Simulation summary

HSE06 + spin-orbit coupling gives holes in Ba1 F5 I1 Sn2 in Pmma a Seebeck coefficient (1e+18 cm⁻³ doping, 900 K) of 630 μV K⁻¹, a Seebeck coefficient (1e+19 cm⁻³ doping, 900 K) of 432 μV K⁻¹, a Seebeck coefficient (1e+20 cm⁻³ doping, 900 K) of 236 μV K⁻¹ and a Seebeck coefficient (1e+21 cm⁻³ doping, 900 K) of 75 μV K⁻¹.